Formula	Symmetry	Case	Theory	Mean electron mass [m_e]
WMoSe$_{2}$Te$_{2}$	P3m1, No. 156	at p = 1 GPa	PBE+D3(BJ)	0.44